When the reaction Si-N + H2 → Si-H + H-N of one molecule with one Si-N bond in a-Hf2Si2O5N2 (one reaction site chosen for its low-lying saddle point, scissile bond 1.71 Å, target Si with a first shell of 2 O and 2 N, leaving N with 1 Si and 3 Hf at 84°, 123° and 134° to the scissile bond) is calculated with r2SCAN+rVV10 (remark: this method missed its lab check on reaction energies; a learned potential made the glass; other bonds change too; the search is unsure in glasses with a metal; the attacked bond doesn't fully break), the ΔG_rxn (25 °C, each gas at 1 bar) is 1.64 eV, the ΔG_rxn (400 °C, each gas at 1 bar) is 2.15 eV and the ΔG_rxn (900 °C, each gas at 1 bar) is 2.85 eV. We ran r2SCAN ΔSCF on r2SCAN+rVV10 geometries on a surface O atom (bonded to Ga, and to Al of the adsorbate; 0.1 Å below the adsorbate-free surface's top heavy atom) beside the adsorbed product of the step O-H* + AlMe3 → O-AlMe2* + CH4 on (110)-oriented GaAs whose outermost Ga atoms each carry one OH and whose outermost As atoms each carry one H (coverage 0.74 × 10¹⁴ cm⁻²) (remark: its lab check passed, but had no case like this; the surface is metastable, as it has a lower form; the product may have lower forms) and found that its BE(O 1s) relative to E_vac of the surface prior to adsorption (single-line experimental calibration) is 533.88 eV. When the elementary step CH3CH2OH* → CH3CHOH* + H* on I-covered Mo(110) with 5.3 preadsorbed I atoms per nm² (simulation cell of 1.12 nm² in the surface plane) is calculated with harmonic transition-state theory on rev-vdW-DF2 (remark: this method missed its lab check on clean surfaces' barriers; the barrier may be too high, as the path starts above the reactants' lowest state), the log10 γ (reaction probability per gas-phase collision with the surface, no blocking by the layer, 300 °C) is -5.6. When Zn on W's site at the 1/2⟨111⟩ 71° mixed dislocation in tungsten [Im-3m] (1/2⟨111⟩(110) slip system, dislocation line along ⟨111⟩, one defect every 8.2 Å along the dislocation) is calculated with r2SCAN on PBEsol geometries (remark: this method missed its lab check), the defect–dislocation interaction energy, with attraction counted as positive is 0.98 eV. We ran r2SCAN ΔSCF on r2SCAN+rVV10 geometries on a C atom (bonded to H and 2 C, and to 3 Co of the surface) of intact adsorbed CoCp2 on bare (0001)-oriented cobalt surface (coverage 1.19 × 10¹⁴ cm⁻²) (remark: not checked against measurements; partly dissociated, with a bond stretched by over 18%; at best metastable, as a reacted form is lower) and found that its shift in C 1s core ionisation energy (binding energy plus adsorbate-free surface work function) relative to carbon attached to 4 H in CH4 gas is -1.26 eV, its carbon 1s chemical shift (initial-state part, relative to carbon bonded to 4 H in CH4 vapour, after adding the work function of the surface without adsorbates) is 2.87 eV and its final-state (FS) term of the C 1s CLS (ref. C bound to 4 H in CH4 gas, adsorbate-free surface WF added) is -4.13 eV. When Ag at the Si position (Ag_{Si}) in zincblende Si0.5Ge0.5 (an ordered alloy, charge -2, spin 1/2, about C1 symmetry, nucleus: Ge with 3 Si at 2.36 to 2.40 Å and 1 Ag at 2.46 Å, 3.93 Å from the atom with the most spin) is calculated with DD-PBE0 on HSE06 geometries, the integrated spin magnetization in the atom's Voronoi volume is 0.091 electrons. When Sb at the Ga position (Sb_{Ga}) in monoclinic gallia (charge +1, spin 1/2, on the Ga site with 6 O at a mean 2.00 Å, about Cs symmetry, nucleus: O with 2 Ga at 1.85 Å and 1 Sb at 2.07 Å, 2.07 Å from the atom with the most spin) is calculated with HSE06 (remark: this charge is never the stable one), the PAW-sphere p spin population of the atom is 0.067 electrons. When the S-F pair (S_{Si}–F_{i}) in silicon (total magnetization (μB): 0 for q = +1, 1 for q = 0) is calculated with r2SCAN (remark: it has rearranged away from the named sites; depends on the cell's size), the ΔQ in the one-dimensional configuration coordinate diagram (+1/0) is 0.32 amu^½ Å and the maximum ionic displacement between the +1 and 0 charge states is 0.02 Å. We ran r2SCAN+rVV10 on the reaction Co(CO)3(NO) → Co(CO)2(NO)* + CO (neutral ligand's displacement) on α-cristobalite SiO2(101) with 4.9 single silanols per nm² (1.63 nm² cell) (remark: not checked against measurements) and found that its activation barrier from the adsorbed state is 1.40 eV, its apparent activation energy (TS relative to the separated reactants) is 0.88 eV, its energy barrier of the reverse surface reaction, from adsorbed products is 0.22 eV and its energetic span of the reaction path, desorption included (largest rise from any state to a later one) is 1.40 eV. When gaseous RhHBrCl3 is calculated with r2SCAN-D4//ωB97X-D3(BJ) (remark: the singlet is spin-contaminated, so the true gap may be twice this; a species has a lower, rearranged form), the ΔEST (singlet minus triplet) is 4.4 kJ/mol. When the band of the rock of NH2 bonded to Si (one mode per cell) at the reacting site after the step N-H* + SiMe3Cl → N-SiMe2Cl* + CH4 on β-Si3N4(0001) with NH2 and NH coverages of 6.0 and 6.0 nm⁻² (lateral cell size 1.5 nm²) is calculated with r2SCAN+rVV10 (remark: not checked against measurements; the product may have lower forms), the IR intensity per cell with the field normal to the surface is 10 km/mol. When zinc blende BeO (stress-free) is calculated with LDA (remark: not checked against measurements), the energy above the wurtzite phase is 12.3 meV per formula unit. We ran r2SCAN-D4/SMD//B3LYP-D4 on the aqueous cleavage of the Ge-Si bond of Ge(SiH3)3-SiH3 (a cluster model of SiGe) by F⁻ with NH4⁺ (3 further explicit waters, etchant at 1 mol/L, its parts already together, direct path with no adduct) (remark: this method missed its lab check; a lower path may exist; ωB97M-V's barriers for Ge and SiGe are far above those from measured etch rates) and found that its Gibbs free energy barrier at 25 °C (largest rise from the reactants or any preceding minimum) is 198.0 kJ/mol and its log10 of the pseudo-first-order Eyring rate constant per bond in s⁻¹ at 25 °C and 1 mol/L preassociated etchant is -21.9. When Mo(110)/bcc-Ta(110) (coincidence interface, interfacial solute: Ga) (areal solute density 1/0.63 nm⁻², commensurate 9:8 surface cells, θ = 19.5°, ε(Ta) = 1.1%, 1.1%) is calculated with r2SCAN (remark: this method missed its lab check; an idealized interface, with no sites tried inside the Ta; an atom of the conductor has entered the other material), the Rice-Wang change in cleavage work per impurity atom (negative when embrittling), impurity left on the Ta side of the cleaved interface is -1.07 eV and the change in work of separation per unit area (solute on the Ta fracture surface) is -0.27 J/m^2. We ran HISS on vanadium at the Si position next to a C vacancy in 4H-silicon carbide (C(h) and Si(h) sites, M = 2 μB (q = +1) and 1 μB (q = 0)) (remark: the spin is unsure) and found that its ΔQ in the one-dimensional configuration coordinate diagram (+1/0) is 1.58 amu^½ Å and its maximum ionic displacement between the +1 and 0 charge states is 0.14 Å. We ran optB88-vdW//rev-vdW-DF2 on *SiH3N(CH3)2 decomposition to *N(CH3)2 + *SiH3 over the Si-terminated (111) facet of CoSi2 already covered by 5.4 Co adatoms per nm² (simulation cell of 1.12 nm² in the surface plane) (remark: the same calculation in rev-vdW-DF2 missed its lab check on clean surfaces' barriers; it binds differently on the clean surface; the clean surface's value is doubtful) and found that its change in apparent activation energy relative to the clean surface, both measured from the gas phase is -1.20 eV. We ran rev-vdW-DF2 on the reaction Rh(acac)(cod)* → Rh(cyclo[CH2CH2CHCHCH2CHCHCH])(acac)* + H* on Rh(100) (acac: acetylacetonate, cod: 1,5-cyclooctadiene) and found that its C-H separation at the saddle point for the dissociating bond is 1.50 Å, its magnitude of the imaginary frequency at the transition state in the rigid-slab approximation is 756 cm⁻¹, its net charge on the adsorbate at the saddle point (Bader partitioning) is -0.54 e and its ZPE correction to Ea,fwd is -0.17 eV. When the AlI3* + CuCl* → AlClI3* + Cu* step on the (001) facet of the η2 phase of CuAl with Al/Cu termination, Miller indices referred to axes b < c < a is calculated with harmonic transition-state theory on rev-vdW-DF2 (remark: this method missed its lab check on barriers; the barrier may be too low, as DFT didn't follow the whole path), the log10 of the forward rate coefficient in s⁻¹ per surface site at 200 °C, for unit coverages of the reactants is 9.2, the log10 of the forward rate coefficient in s⁻¹ per surface site at 300 °C, for unit coverages of the reactants is 9.8, the log10 of the forward rate coefficient in s⁻¹ per surface site at 400 °C, for unit coverages of the reactants is 10.2 and the lg(k_rev/s⁻¹) at 300 °C, site-normalised, unit coverages is 11.9. When the Si-Si pair (Si_{In}–Si_{In}) in c-indium sesquioxide (charge +2, C1 symmetry, local vibrational mode: the 8th highest of 8 found about its light atoms, mainly a stretch of O-Si) is calculated with r2SCAN (remark: further local modes may be missing), the fraction of the mode's kinetic energy on one O atom 1.71 Å from the defect Si atom is 0.32, the fractional contribution to the mode kinetic energy from an O atom in the neighbourhood of the defect is 0.20, the fraction of the mode's kinetic energy on the defect Si atom that is farther from its nearest O is 0.20, the fraction of the mode's kinetic energy on one O atom 1.67 Å from the defect Si atom is 0.08, the fraction of the mode's kinetic energy on one O atom 1.68 Å from the defect Si atom is 0.02 and the fraction of the mode's kinetic energy on one O atom 1.70 Å from the defect Si atom is 0.02. We ran r2SCAN+rVV10 on a free-standing (201) slab of antipolar orthorhombic (Pbca) HfO2 with 8 cation layers (Miller indices referred to a 10.0 × 5.2 × 5.0 Å cell, 3 H2O adsorbed per 74 Å² surface cell on each side) (remark: not checked against measurements; sensitive to the arrangement of H) and found that its ⟨q_Bader⟩ of cations in cation layer 7 (numbered from the higher-E_vac side) is 2.66 e and its ⟨q_Bader⟩ of cations in cation layer 8 (numbered from the higher-E_vac side) is 2.63 e. We ran r2SCAN on an O atom (bonded to 3 In and 1 Ga; 3.51 Å from the defect) at interstitial H (charge +1; as a hydroxyl; nearest metals Zn at 2.4 Å, Ga at 2.5 Å, Zn at 2.5 Å, In at 2.9 Å and In at 3.1 Å) in In-Ga-Zn oxide (amorphous, 3:2:1 metal atomic ratio) (remark: not checked against measurements; a learned potential made the glass; without the cell's charged background, about 0.2 eV higher per unit of positive charge; with the core hole its sign may differ) and found that its ΔEB(O 1s, initial state) with respect to the pristine-film O average is 0.88 eV and its initial-state O 1s core-level binding energy shift relative to the same atom in the defect-free structure is 0.19 eV. We ran harmonic transition-state theory on r2SCAN+rVV10//rev-vdW-DF2 on the reaction Ti(CH3)Cl3* → TiCl3* + CH3* on Al-terminated Al3Ti(110) precovered with 5.7 C2H5 per nm² (1.4 nm² cell) (remark: the same calculation in rev-vdW-DF2 missed its lab check on clean surfaces' barriers; the program warned about an electronic state; the layer rearranges into a higher form than its reference, and a lower one may exist; a lower path may have been missed; only an estimate, as no saddle converged; may be too fast, as any rise to the separated fragments isn't counted) and found that its log10 γ (reaction probability per gas-phase collision with the surface, no blocking by the layer, 300 °C) is -16.3. We ran RPBE on rescaled r2SCAN geometries on a free-standing 1.13 nm thick (10-10) film of vanadium disilicide [P6_222] (atomic layers: 17, termination: Si on both faces, as-cut spacing to next Si layer: 0.64 Å, temperature: 300 K, transport direction: [0001]) (remark: not checked against measurements; functionals differ widely on its moments) and found that its ballistic conductance per unit width is 4.14 G₀/nm, its ballistic conductance per unit area is 0.280 ×10¹⁵ S/m², its per-area ballistic conductance ratio (G/A)/(G/A)_bulk is 0.676, its electrical conductivity normalized to the bulk value for the same constant relaxation time is 0.287 and its G↑/(G↑ + G↓) in the ballistic limit (↑ = majority spin) is 49 %. When polar orthorhombic (Pca21) Hf0.5Zr0.5O2 with La on 6.25% of the cation sites, Y on 6.25% of the cation sites and compensating vacancies on 3.12% of the O sites (stress-free, one quasi-random Hf14Zr14La2Y2O62 cell, single domain, axis 1 the long one and 3 along the polarization as counted from fluorite) is calculated with PBEsol (remark: not checked against measurements), the e33 piezoelectric coefficient is -0.88 C m⁻², the e31 piezoelectric coefficient is -0.48 C m⁻², the e32 piezoelectric coefficient is -0.93 C m⁻², the e15 piezoelectric coefficient is 0.13 C m⁻² and the e24 piezoelectric coefficient is 0.74 C m⁻². When amorphous W4N with one W atom replaced by Zr (mean of the per-site values) is calculated with r2SCAN (remark: a learned potential made the glass), the atoms-in-molecules (AIM) charge on Zr is 1.38 e, the Bader volume of Zr is 12.8 Å^3, the m_Zr is 0 Bohr magnetons and the nearest-neighbour distance from Zr is 2.45 Å. When one impact of a neutral 25 eV Ar atom on bare (100)-oriented MgO surface (normal impact, line of incidence missing the top O by 0.62 Å and the top Mg by 1.48 Å, substrate at 0 K, z measured downward from the highest host atom, z < 0 above) is calculated with r2SCAN molecular dynamics (remark: the total energy wasn't well conserved; one trajectory, not a mean), the E_kin of the projectile at 1.2 fs is 25.04 eV, the E_kin of the projectile at 7.1 fs is 25.02 eV, the E_kin of the projectile at 13 fs is 24.62 eV, the E_kin of the projectile at 19.1 fs is 21.69 eV, the E_kin of the projectile at 26.1 fs is 11.48 eV and the E_kin of the projectile at 42.1 fs is 1.03 eV. When ZnSe (space group F-43m) doped with 3.4×10²⁰ cm⁻³ Na occupying 1.56% of the Zn sublattice (neutral dopants arranged periodically, fixed undoped r2SCAN cell, without spin-orbit interaction) is calculated with r2SCAN (remark: not checked against measurements), the no. of itinerant holes per dopant atom is 1. We ran optB88-vdW//rev-vdW-DF2 on HCl_ad → Cl_ad + H_ad on WSi2(112) (tetragonal, Si termination, preadsorbed N at 7.2 nm⁻²) (simulation cell of 1.24 nm² in the surface plane) (remark: the same calculation in rev-vdW-DF2 missed its lab check on clean surfaces' barriers; the surface itself rearranges; an adsorbed state may be short-lived; the saddle has no imaginary mode on a rigid slab) and found that its forward activation barrier from the adsorbed reactant is 0.10 eV. When Cr diffusion by exchange with a vacancy in AlIr [Pm-3m] (substituting for Al, as a complex with a vacant Al site) is calculated with optB86b-vdW on r2SCAN geometries (remark: not checked against measurements; activation energies built on it missed their lab check), the Em (3D) is 3.25 eV and the highest transition-state energy among the impurity hops, referenced to the ground-state impurity–vacancy complex is 3.25 eV. We ran r2SCAN+rVV10 on a surface O atom (bonded to Ti, and to Ti of the adsorbate; 0.3 Å above the adsorbate-free surface's top heavy atom) beside the adsorbed product of the step O-Ti(OtBu)3* + H2O → O-Ti(OH)(OtBu)2* + tBuOH (earlier: Ti(OtBu)4 binds at O-H and loses OtBu as tBuOH) on surface-hydroxylated anatase TiO2(001) (4.7 OH_t/nm²) (coverage 0.78 × 10¹⁴ cm⁻²) (remark: the real surface's full reconstruction is left out; the product may have lower forms) and found that its O–Ti bond length is 1.79 Å and its surface–adsorbate O–Ti bond length is 1.84 Å. When an ordered monolayer of the thiol C6H5F9S (R-SH → RS* + H*, R = 1H,1H,2H,2H-perfluorohexyl, H* on a surface anion) on unfunctionalized GaN(10-10) (2.43 molecules per square nanometre, with 2 in the computational cell) is calculated with r2SCAN+rVV10 on rev-vdW-DF2 geometries (remark: not checked against measurements), the reaction energy per molecule relative to the uncoated surface and gas-phase molecules (negative = favorable) is -3.38 eV. We ran transition-state theory on RPBE with r2SCAN+rVV10's prefactor on a single Ag adatom at an A step (with a square microfacet) of Cu(111) (remark: the same calculation in r2SCAN+rVV10 missed its lab check on barriers; the prefactor is assumed, and may be tenfold off) and found that its rate constant k(25 °C) per path for descent of the step by the exchange mechanism is 2600 s⁻¹, its rate constant k(100 °C) per path for descent of the step by the exchange mechanism is 140000 s⁻¹, its rate constant k(250 °C) per path for descent of the step by the exchange mechanism is 1.4e+07 s⁻¹ and its rate constant k(400 °C) per path for descent of the step by the exchange mechanism is 1.7e+08 s⁻¹.